Relaxed structures from a DFT study of O on As's site in InAl3As4 (P-43m)

They can include metastable forms and reference structures, such as a clean host or a free molecule. Learned potentials proposed many of the starting structures, and made any amorphous part.

A periodic cell (Al18As23In6O, charge +1), relaxed in DD-RSH-CAM with forces of up to 0.37 eV/Å left:
48
Lattice="-5.7807 -5.7807 5.7807 -5.7807 5.7807 5.7807 -5.7807 0 -11.5614" pbc="T T T"
As -7.292 -1.495 -10.007
As -7.264 1.483 -7.258
Al -8.343 -2.602 -6.137
Al -8.631 2.92 -5.775
In -11.598 -0.014 -5.728
In -5.774 -0.016 -5.727
In -11.503 -5.725 -5.601
As -10.035 1.507 -4.303
As -12.937 -1.674 -4.233
As -7.319 -1.546 -4.231
O -10.36 -4.567 -3.78
Al -11.359 -3.268 -2.97
Al -8.725 -0.008 -2.872
Al -11.521 2.887 -2.906
Al -2.895 0.012 -2.838
As -7.402 -4.288 -1.57
As -10.075 -1.622 -1.572
As -13.008 1.424 -1.57
As -4.304 -1.518 -1.502
As -7.311 1.494 -1.504
As -10.074 4.295 -1.508
As -15.82 -1.435 -1.431
Al -8.675 -2.894 0.012
In -11.564 -0.114 -0.007
In -5.79 0.007 0.021
Al -8.677 2.899 -0.003
As -7.281 -1.525 1.523
As -10.066 1.463 1.462
As -4.295 1.551 1.526
As -7.314 4.298 1.522
As -10.088 -4.237 1.559
As -13.231 -1.367 1.559
Al -14.827 0.222 2.803
Al -5.763 -2.951 2.86
Al -11.657 -2.821 2.896
Al -8.678 -0.007 2.892
Al -2.904 0.047 2.9
Al -11.565 2.818 2.893
Al -5.801 2.94 2.937
As -4.331 -1.48 4.243
As -10.078 -1.503 4.273
As -7.285 1.495 4.289
As -7.227 -4.268 4.361
In -11.633 -0.003 5.724
Al -8.674 -2.863 5.793
Al -8.67 2.896 5.771
As -10.04 1.449 7.245
Al -8.629 -0.086 8.614

A periodic cell (Al18As23In6O, charge -1), relaxed in DD-RSH-CAM with forces of up to 0.46 eV/Å left:
48
Lattice="-5.7807 -5.7807 5.7807 -5.7807 5.7807 5.7807 -5.7807 0 -11.5614" pbc="T T T"
Al -8.77 -0.133 -8.53
As -7.441 1.499 -7.242
As -10.08 -1.709 -7.068
In -5.782 0.007 -5.873
Al -8.782 2.967 -5.786
Al -8.553 -3.204 -5.571
In -11.548 -5.159 -5.148
O -9.07 -4.486 -4.496
As -7.253 -1.514 -4.313
As -10.098 1.513 -4.27
Al -11.799 -3.148 -3.138
Al -8.708 -0.053 -2.945
Al -2.883 0.012 -2.86
Al -5.788 2.862 -2.925
Al -11.564 2.963 -2.911
As -10.122 -1.713 -1.738
As -9.976 4.459 -1.711
As -13.014 1.504 -1.557
As -7.261 -4.254 -1.547
As -4.28 -1.478 -1.475
As -7.325 1.485 -1.538
As -16.045 -1.229 -1.21
In -11.512 -0.118 -0.164
Al -8.702 -2.898 -0.073
Al -8.692 2.981 -0.101
In -5.809 0.041 0.049
As -13.015 -1.544 1.437
As -10.079 1.512 1.388
As -10.049 -4.298 1.472
As -7.332 -1.514 1.503
As -1.52 -1.425 1.521
As -7.3 4.285 1.51
As -4.323 1.515 1.64
Al -14.308 0.222 2.555
Al -8.704 0.039 2.859
Al -11.526 2.916 2.873
Al -5.857 -2.902 2.968
Al -5.787 3.014 3.035
As -10.102 -1.498 4.254
As -7.307 1.511 4.305
As -7.313 -4.301 4.366
Al -8.753 -2.89 5.798
In -5.835 -0.052 5.832
In -11.572 0.022 5.786
Al -8.67 2.926 5.825
As -7.455 -1.463 7.332
As -10.1 1.547 7.326
Al -8.792 0.02 8.782

A periodic cell (Al18As23In6O, net moment 1 μB), relaxed in DD-RSH-CAM with forces of up to 0.43 eV/Å left:
48
Lattice="-5.7807 -5.7807 5.7807 -5.7807 5.7807 5.7807 -5.7807 0 -11.5614" pbc="T T T"
As -7.288 -1.439 -9.996
Al -8.762 -0.1 -8.537
As -7.396 1.468 -7.213
As -10.065 -1.69 -7.091
In -5.771 -0.038 -5.814
Al -8.742 2.943 -5.752
Al -8.655 -3.217 -5.55
In -11.493 -5.445 -5.427
O -9.316 -4.48 -4.491
As -7.294 -1.554 -4.3
As -10.095 1.509 -4.256
Al -11.809 -2.953 -2.934
Al -5.752 -2.869 -2.9
Al -8.684 -0.033 -2.938
Al -2.873 0.011 -2.855
Al -11.556 2.942 -2.867
Al -5.799 2.885 -2.911
As -10.079 -1.648 -1.657
As -9.988 4.448 -1.686
As -7.295 -4.261 -1.576
As -4.274 -1.478 -1.481
As -13.045 1.512 -1.511
As -7.316 1.496 -1.53
As -15.941 -1.338 -1.334
In -11.52 -0.075 -0.109
Al -8.682 2.982 -0.093
Al -8.685 -2.922 -0.041
In -5.807 0.031 0.032
As -10.063 1.531 1.41
As -10.057 -4.292 1.501
As -13.042 -1.5 1.464
As -7.323 -1.511 1.5
As -7.295 4.302 1.5
As -4.317 1.501 1.619
Al -14.415 0.237 2.553
Al -5.822 -2.875 2.938
Al -8.699 0.033 2.858
Al -5.809 2.972 2.979
As -10.09 -1.495 4.257
As -7.307 1.509 4.296
As -7.294 -4.25 4.358
Al -8.757 -2.89 5.809
In -11.582 0.029 5.756
In -5.803 -0.025 5.8
Al -8.657 2.933 5.805
As -7.413 -1.456 7.29
As -10.092 1.553 7.297
Al -8.748 0.047 8.735

A periodic cell (Al18As23In6O, charge +1), relaxed in HSE06 with forces of up to 0.14 eV/Å left:
48
Lattice="-5.7807 -5.7807 5.7807 -5.7807 5.7807 5.7807 -5.7807 0 -11.5614" pbc="T T T"
As -7.218 -1.442 -10.031
Al -8.703 -0.082 -8.598
As -10.019 -1.677 -7.156
As -7.326 1.425 -7.194
In -5.753 -0.109 -5.761
In -11.512 -0.012 -5.822
Al -8.687 2.888 -5.736
Al -8.745 -3.261 -5.577
O -9.55 -4.566 -4.573
As -7.346 -1.609 -4.299
As -10.086 1.499 -4.259
Al -8.654 -0.01 -2.942
Al -2.844 -0.001 -2.858
Al -11.555 2.915 -2.854
Al -5.786 2.89 -2.897
Al -11.93 -2.592 -2.56
As -10.003 4.415 -1.671
As -7.338 -4.288 -1.618
As -10.008 -1.557 -1.54
As -15.798 -1.493 -1.503
As -4.25 -1.5 -1.51
As -13.067 1.488 -1.506
As -7.285 1.49 -1.525
Al -8.663 2.967 -0.095
Al -8.663 -2.97 -0.004
In -11.524 -0.012 -0.034
In -5.786 -0.016 -0.01
In -17.182 0.045 0.056
As -10.039 1.547 1.441
As -10.063 -4.318 1.522
As -13.052 -1.486 1.474
As -7.296 -1.527 1.48
As -7.274 4.299 1.477
As -4.288 1.457 1.562
Al -14.523 0.216 2.518
Al -5.776 -2.877 2.894
Al -8.673 0.007 2.85
Al -11.547 2.899 2.884
Al -5.798 2.904 2.889
As -10.046 -1.516 4.264
As -7.277 1.492 4.269
As -7.212 -4.266 4.352
In -11.584 0.012 5.703
Al -8.71 -2.935 5.803
Al -8.625 2.923 5.773
As -7.327 -1.464 7.233
As -10.076 1.538 7.238
Al -8.695 0.05 8.641

A periodic cell (Al18As23In6O, charge +1), relaxed in DD-RSH-CAM with forces of up to 0.21 eV/Å left:
48
Lattice="-5.7807 -5.7807 5.7807 -5.7807 5.7807 5.7807 -5.7807 0 -11.5614" pbc="T T T"
As -7.215 -1.438 -10.03
Al -8.703 -0.086 -8.595
As -10.015 -1.686 -7.153
As -7.329 1.424 -7.192
In -5.753 -0.114 -5.76
In -11.511 -0.014 -5.824
Al -8.689 2.889 -5.735
Al -8.751 -3.274 -5.568
O -9.549 -4.57 -4.577
As -7.352 -1.616 -4.3
As -10.087 1.501 -4.256
Al -8.654 -0.01 -2.944
Al -2.841 0 -2.854
Al -11.557 2.917 -2.851
Al -5.787 2.892 -2.898
Al -11.933 -2.595 -2.561
As -10 4.419 -1.68
As -7.342 -4.287 -1.625
As -10.004 -1.565 -1.548
As -15.798 -1.49 -1.5
As -4.247 -1.501 -1.512
As -13.072 1.49 -1.506
As -7.288 1.492 -1.528
Al -8.664 2.972 -0.099
Al -8.663 -2.973 -0.005
In -11.521 -0.015 -0.039
In -5.786 -0.015 -0.009
In -17.161 0.063 0.074
As -10.037 1.551 1.439
As -10.061 -4.318 1.526
As -13.055 -1.485 1.474
As -7.299 -1.531 1.481
As -7.276 4.299 1.478
As -4.286 1.459 1.569
Al -14.528 0.225 2.505
Al -8.673 0.008 2.848
Al -5.777 -2.877 2.896
Al -11.547 2.9 2.883
Al -5.798 2.908 2.891
As -10.043 -1.519 4.261
As -7.278 1.494 4.266
As -7.208 -4.267 4.356
In -11.584 0.013 5.7
Al -8.71 -2.937 5.803
Al -8.62 2.926 5.773
As -7.33 -1.466 7.233
As -10.075 1.544 7.238
Al -8.698 0.05 8.64

A periodic cell (Al18As23In6O, atomic moments summing to 0.4 μB), relaxed in r2SCAN:
48
Lattice="-5.7807 -5.7807 5.7807 -5.7807 5.7807 5.7807 -5.7807 0 -11.5614" pbc="T T T"
As -7.132 -1.348 -10.139
Al -8.608 0.047 -8.723
As -7.277 1.503 -7.244
Al -8.703 -2.945 -6.015
In -11.535 -0.024 -5.8
Al -8.649 2.939 -5.777
In -11.23 -5.465 -5.699
In -5.852 -0.066 -5.726
As -12.888 -1.67 -4.286
As -7.419 -1.631 -4.304
As -10.037 1.511 -4.31
O -10.284 -4.5 -3.551
Al -14.344 -0.088 -2.986
Al -11.531 2.939 -2.95
Al -11.346 -3.212 -2.881
Al -8.708 -0.026 -2.907
Al -2.891 0.025 -2.886
As -13.012 1.476 -1.621
As -7.356 -4.265 -1.51
As -10.071 -1.56 -1.529
As -4.283 -1.506 -1.535
As -15.785 -1.44 -1.504
As -7.304 1.503 -1.535
As -10.086 4.285 -1.48
Al -8.687 -2.874 0.022
In -11.593 -0.037 -0.024
In -5.767 0.028 -0.019
Al -8.673 2.894 -0.01
As -10.12 -4.253 1.517
As -7.278 -1.482 1.488
As -10.076 1.498 1.477
As -4.257 1.559 1.49
As -7.288 4.302 1.493
As -13.225 -1.338 1.551
Al -5.754 -2.903 2.818
Al -11.647 -2.808 2.868
Al -8.671 0.019 2.881
Al -14.779 0.228 2.917
Al -11.603 2.862 2.879
Al -5.771 2.943 2.902
As -4.27 -1.468 4.158
As -7.22 -4.261 4.273
As -10.059 -1.496 4.256
As -7.258 1.513 4.268
Al -8.629 -2.872 5.745
In -11.561 0.026 5.743
Al -8.59 2.968 5.756
As -9.971 1.502 7.228
